First-principles data

compound  space group  system  method  remark  result
W2MoSi6  -  (001)-oriented slab, about 10 Å thick ({100} on the underlying tetragonal axes), with Hf for the outermost W  PBEsol  -  DOS within ~0.2 eV of E_F 0.514 states/eV per atom; highest spin moment of any atom 0.012 μ_B
auricupride (AuCu3)  -  (111) surface plane, 4.3 Å film  MS2  doubtful: the k-mesh, or the interpolation on it, may be too coarse  DOS within ~0.2 eV of E_F 0.312 states/eV per atom
RuPdSi4  R-3m  -  r2SCAN  -  DOS within ~0.2 eV of E_F 0.342 states/eV per atom
PdAuSn8  C222  -  PBE  -  DOS within ~0.2 eV of E_F 0.422 states/eV per atom